{"compound": "wurtzite GaN", "space_group": "#186", "system": "missing Ga atom neighboring a missing N atom, charge -2, atom: N with 3 Ga at 1.85 to 1.86 Å, 2.1 Å from the defect", "method": "HSE06 ΔSCF on r²SCAN geometries", "remark": "such values missed their lab check", "core-level N 1s binding-energy shift (relative to the perfect crystal) [eV]": -2.23}
{"compound": "F⁻-mediated splitting of Ti(OH)3-OTi(OH)3 (TiO2 model cluster) at its Ti–O bond under aqueous conditions", "system": "plus 3 explicit H2O, etchant conc. 1 M, route beginning with attachment of the incoming group to the metal", "method": "ωB97M-V/C-PCM//B3LYP-D4", "remark": "this method missed its lab check; the change with temperature is unreliable; the metal has fewer neighbors than in many solids, so may react far more easily than its film; the metal may hold too few waters; ωB97M-V's barriers on metals are below measured ones; forms with a further bridge, which can be much lower, were left out", "log10 of the Eyring rate per bond in s⁻¹ (80 °C, 1 mol/L of etchant)": 5.9}
{"compound": "anatase (TiO2)", "system": "N atom occupying an O lattice site, charge 0, spin 1/2, about C2v symmetry, nucleus: O with 3 Ti at 1.91 to 1.97 Å, 3.83 Å from the atom with the most spin, mean of 2 alike", "method": "r²SCAN on HSE06 geometries", "remark": "this charge is never the stable one", "quadrupole coupling eQVzz/h of ¹⁷O [MHz]": -0.76, "net spin on the atom (in its Voronoi cell) [electrons]": -0.001}
{"compound": "hydrogen–tungsten neutral-atom pair in isolation", "system": "lowest electronic state found, head-on collision, vs. center-of-mass energy", "method": "scalar-relativistic MP2", "remark": "not checked against measurements; lacks spin-orbit coupling, which matters here", "distance of closest approach (at 1 eV) [Å]": 1.196, "distance of closest approach (at 3 eV) [Å]": 1.118, "distance of closest approach (at 10 eV) [Å]": 0.960, "distance of closest approach (at 30 eV) [Å]": 0.763, "distance of closest approach (at 100 eV) [Å]": 0.543}
{"compound": "c-In2O3", "system": "Be atom occupying an In lattice site, 6-coordinate In site, mean In–O bond length 2.19 Å, spin-only moments 1 μB (charge 0) and 0 μB (charge -1)", "method": "DFT-HSE06", "remark": "the same atoms are lower as another defect; the host also self-traps holes; such energies were too low in their lab check", "vertical emission energy if radiative (hole capture at charge -1) [eV]": 0.24, "vertical photoionization energy (hole release from charge 0) [eV]": 2.29}
{"compound": "Ce-doped β-Ga2O3 (C2/m, 4.17% of Ga sites substituted, 1.6×10²¹ cm⁻³)", "system": "r2SCAN cell dimensions of the dopant-free crystal, periodic neutral dopants on 6-coordinate sites with O ligands, local point group m, spin-orbit effects excluded", "method": "HSE06 on r²SCAN geometries", "remark": "not checked against measurements", "theoretical band gap of the undoped host [eV]": 4.149}
{"compound": "thermal ALD of Ir on Ir(111) from IrH(PF3)4, then (CH3)3CNH2", "system": "doses: 10 Pa for 2 s then 100 Pa for 10 s, with 5 s purges", "method": "a mean-field microkinetic model on r²SCAN+rVV10//rev-vdW-DF2 (worse than guessing on published processes)", "remark": "this model missed its lab check; self-limited growth, with solid C favoured; the precursor alone deposits more if its residues can form a compound; growth that counts as self-limited may still rise with the dose", "net Ir growth per cycle (400 °C) [atoms/nm²]": 0.47}
{"compound": "unsupported w-AlN(0001) film (P6_3mc, 10 cation layers)", "system": "clean surface", "method": "r²SCAN+rVV10", "remark": "not checked against measurements", "effective coordination number in cation layer 7 (counted from the polarization's positive face)": 4.0, "effective coordination number in cation layer 8 (counted from the polarization's positive face)": 4.0, "effective coordination number in cation layer 9 (counted from the polarization's positive face)": 4.0, "effective coordination number in cation layer 10 (counted from the polarization's positive face)": 3.8}
{"compound": "gas-phase reaction InMe2(NH2) → InMe2 + NH2", "method": "PBE0-D3(BJ)", "In-N distance to the leaving ligand in the reactant [Å]": 2.024, "total Wiberg-Mayer bond order to the leaving ligand": 0.97, "relaxed force constant of the bond that breaks [N/m]": 280, "Bader charge on the leaving ligand in the reactant [e]": -0.59, "electronic dissociation energy to unrelaxed fragments [kJ/mol]": 333}
{"compound": "zincblende SiC", "system": "Fe atom occupying a C lattice site, q = +1, S = 1/2, Fe displaced into an interstitial-vacancy-like configuration, without electron-phonon scattering", "method": "PBEsol (partly with r²SCAN force constants) + T-matrix and Boltzmann transport", "remark": "the same calculation in r2SCAN missed its lab check on dopants that give free carriers; the defect's scattering is probably a little low; leaves out scattering by the defect's spin or reorientation; may not be converged in the phonon mesh; rough, as it's largely extrapolated to long waves; from a small supercell, whose images affect the defect strongly; rough, as it relaxed to another structure than r2SCAN's; that move may be an artifact of one k-point; sensitive to a small gap between the defect's levels", "lattice thermal conductivity at 300 K (1e21 defects/cm³) [W/(m K)]": 54.6}
{"compound": "ZnO (wurtzite), Mg content 16.7% of cation sites", "system": "(0001) film, equibiaxial strain +2%, one SQS realization, cell contents Zn40Mg8O48", "method": "DFT (LDA)", "remark": "the same calculation in r2SCAN+rVV10 missed its lab check", "optical permittivity perpendicular to c": 4.46, "optical permittivity along c": 4.50}
{"compound": "cyclo[C(C(C)(CH3))CHCC(CH2)CHCH] adsorbed on Ru(0001)", "method": "r²SCAN+rVV10//rev-vdW-DF2", "remark": "the same calculation in rev-vdW-DF2 missed its lab check", "formation energy (against CH4(g) and H2(g)) [eV]": 9.02}
{"compound": "orthorhombic NiSi", "space_group": "#62", "system": "Sn atom occupying a Si lattice site", "method": "DFT-PBEsol", "remark": "not checked against measurements", "lowest principal value of the elastic dipole (positive if it expands the crystal) [eV]": 9.5, "middle principal value of the elastic dipole (positive if it expands the crystal) [eV]": 11.0, "highest principal value of the elastic dipole (positive if it expands the crystal) [eV]": 12.1}
{"compound": "aqueous-phase [TeCl4(H2O)2]", "system": "six-coordinate octahedral, total spin 0", "method": "B3LYP-D4/C-PCM with no outer waters", "highest harmonic wavenumber [cm-1]": 3806}
{"compound": "180°-twisted (antiparallel) PtS2 bilayer whose stacking slides from AbC AcB to AbC BaC", "system": "under a normal load of 8 GPa, stacking sequence read from the bottom, uppercase = anion", "method": "optB86b-vdW", "remark": "not checked against measurements; sensitive to the choice of valence shells", "energy of a shear domain wall (Frenkel-Kontorova model) [eV/nm]": 1.633, "energy of a tensile domain wall (Frenkel-Kontorova model) [eV/nm]": 2.719, "width of a tensile domain wall (Frenkel-Kontorova model) [nm]": 2.74}
{"compound": "bare (001) surface of C54-TiSi2", "system": "C atom (in CO; bonded to O, and to Ti of the surface) of reacted CoCp(CO)2 (split into C5H5Co (on Si and Ti), CO (on Ti) and CO (on Si and Ti)), adsorbed at an areal density of 0.64/nm²", "method": "r²SCAN ΔSCF on r²SCAN+rVV10 geometries", "remark": "its lab check passed, but had no case like this; the thin slab distorts; the surface is metastable, as it has a lower form; other products may be lower", "core-level C 1s binding energy (from the Fermi level, calibrated to one measured line) [eV]": 285.37}
{"compound": "B-Ta2O5", "space_group": "#15", "system": "interstitial Pd", "method": "DD-RSH-CAM", "remark": "a lower state may be missing; less sure for a partly filled d or f shell; a charge may not be stable; this method missed its lab check", "transition level above valence band (+4/+3) [eV]": 2.20, "transition level below conduction band (+4/+3) [eV]": 3.45, "transition level above valence band (+3/+2) [eV]": 2.36, "transition level below conduction band (+3/+2) [eV]": 3.29}
{"compound": "amorphous Si3N4 with 4.3 NH2 and 4.3 NH per nm²", "system": "TiI4 adsorbed, 1.16 nm² cell", "method": "ωB97M-V//r²SCAN+rVV10", "remark": "not checked against measurements; one patch of a glass that a learned potential made; the slab has a lower form", "molecular adsorption energy (negative if bound) [eV]": -1.51}
{"compound": "amorphous oxide with a metal composition of In:Ga:Zn = 5:1:3", "system": "O atom (bonded to 3 In and 1 Zn; 3.53 Å from the defect) at an O vacancy (charge +2; the missing O was bonded to 2 In and 1 Zn; nearest metals Zn at 2.2 Å, In at 2.3 Å, In at 2.7 Å, Zn at 3.2 Å and In at 3.3 Å)", "method": "HSE06 on r²SCAN geometries", "remark": "such values missed their lab check; a learned potential made the glass", "quadrupole coupling C_Q of ¹⁷O [MHz]": -1.36}
{"compound": "interstitial H near the interface of amorphous Al2O3 on amorphous InGaZn4O7", "system": "3.9 Å into the amorphous InGaZn4O7 from interface 2, bonded to 1 O at charge +1, bonded to 1 In + 1 Zn at charge -1", "method": "DFT-HSE06", "remark": "one site in one model; one charge is only metastable; the glass itself may hold the carrier; includes a wider rearrangement of the stack; its depth differs with its charge; this method missed its lab check; includes rebonding", "mass-weighted displacement ΔQ between the charge states (+1/-1) [amu^½ Å]": 18.4}
{"compound": "Cu(100) with 1/4 ML of substitutional W in the topmost layer", "method": "DFT-PBEsol", "remark": "the added element's arrangement is assumed", "work function [eV]": 4.61}
{"compound": "one Ru atom on free-standing pristine monolayer 1H-WSe2, at 6% biaxial tension", "system": "where it lands, in a periodic sheet of 81 atoms", "method": "r²SCAN+rVV10", "highest filled level relative to the vacuum (on the atom's side) [eV]": -4.90, "lowest empty level relative to the vacuum (on the atom's side) [eV]": -4.36}
{"compound": "gas-phase reaction Al(iPr-amd)3 + H2O → Al(OH)(iPr-amd)2 + HiPr-amd", "system": "iPr-amd: N,N'-diisopropylacetamidinato", "method": "PBE0-D3(BJ)", "remark": "not checked against measurements; the barrier from the reactants' complex may be much higher", "activation enthalpy at 298 K (one step, from separated reactants) [kJ/mol]": 46.2, "activation entropy at 298 K and 1 bar (one step, from separated reactants) [J/(mol K)]": -159}
{"compound": "polar orthorhombic HfO2 (space group Pca2₁)", "system": "(011) film, -1% biaxial strain, single domain, axis 1 = long axis, axis 3 ∥ P (fluorite reference)", "method": "DFT-r2SCAN", "remark": "not checked against measurements", "piezoelectric constant d33,f of a clamped film (along its normal) [pm/V]": -0.85}
{"compound": "Si⁺ + H dissociation channel of isolated SiH⁺", "method": "ωB97M-V//ωB97X-D3(BJ)", "remark": "not checked against measurements", "dissociation energy at 0 K [eV]": 3.26}
{"compound": "the reaction CNH2* → NH2* + C* on Mo/N-terminated β-Mo2N(001)", "method": "harmonic transition-state theory on r²SCAN+rVV10//rev-vdW-DF2", "remark": "the same calculation in rev-vdW-DF2 missed its lab check on barriers", "log10 of the forward rate constant in s⁻¹ (200 °C)": 7.8, "log10 of the forward rate constant in s⁻¹ (300 °C)": 8.8, "log10 of the forward rate constant in s⁻¹ (400 °C)": 9.5, "log10 of the backward rate constant in s⁻¹ (300 °C, per site at unit coverages)": -0.2}
{"compound": "CH3CH(CH3)CH3 on the Al-terminated (001) surface of θ-phase CuAl2", "method": "r²SCAN+rVV10//rev-vdW-DF2", "remark": "the same calculation in rev-vdW-DF2 missed its lab check", "adsorption energy (negative if bound) [eV]": -0.33, "formation energy (against CH4(g) and H2(g)) [eV]": 1.82}
{"compound": "near-interface Si dangling bond backed by three N, Si3N4 on the polar faces of Al0.25Ga0.75N", "system": "5.1 Å into the amorphous Si3N4 from interface 2, the N face, (000-1), of Al0.25Ga0.75N against Si3N4, total charge 0, reaction: Si• + H2 → Si-H + H", "method": "HISS", "remark": "one path at one site in one model; not checked against measurements", "forward barrier [eV]": 0.44, "reverse barrier [eV]": 0.20, "reaction energy (final less initial state) [eV]": 0.24}
{"compound": "tetragonal P42/nmc phase of Hf0.5Zr0.5O2 with La (12.5% of cation sites) and Si (6.25% of cation sites), charge-balanced by vacancies on 3.12% of the O sublattice", "system": "fully relaxed Hf13Zr13La4Si2O62 supercell, one special quasi-random structure", "method": "r²SCAN+rVV10", "remark": "not checked against measurements; the tetragonal cell is distorted, and is tetragonal only on average", "shortest edge of the pseudocubic cell [Å]": 5.136, "middle edge of the pseudocubic cell [Å]": 5.187, "longest edge of the pseudocubic cell [Å]": 5.190}
{"compound": "a-Si3N4 (4.3 NH2/nm², 4.3 NH/nm²) vs. a-SiO2 (4.1 OH/nm²)", "system": "initial uptake of bis(cyclopentadienyl)dihydridomolybdenum with no inhibitor, precursor supplied at 10 Pa", "method": "transition-state theory on r²SCAN+rVV10 (no better than guessing on published processes)", "remark": "this method missed its lab check on sticking probabilities; first steps on ideal surfaces, not a film's selectivity; one patch of a glass that a learned potential made; the slab has a lower form; this approach missed its lab check on selectivity; uptake on SiO2 may be too high", "log10 of the uptake rate on Si3N4 over that on SiO2 (350 °C)": -10.1}
{"compound": "bare RuAl(110)", "system": "C atom (bonded to 3 H and Si; one of 3 alike) of intact adsorbed SiMe3(OMe), coverage 1.00 per nm²", "method": "r²SCAN on r²SCAN+rVV10 geometries", "remark": "at best metastable, as a reacted form is lower", "Bader charge of C (ground state) [e]": -0.74, "range of the initial-state C 1s shifts over the like atoms (highest less lowest) [eV]": 0.34}
{"compound": "a single Mo adatom on Mo(110) with Ir in a quarter of its top layer", "method": "transition-state theory on RPBE with r²SCAN+rVV10's prefactor", "remark": "not checked against measurements; the added element's arrangement is assumed", "rate per path of hopping in the easiest direction (25 °C) [s⁻¹]": 2.1e-05, "rate per path of hopping in the easiest direction (100 °C) [s⁻¹]": 0.059, "rate per path of hopping in the easiest direction (250 °C) [s⁻¹]": 510, "rate per path of hopping in the easiest direction (400 °C) [s⁻¹]": 78000}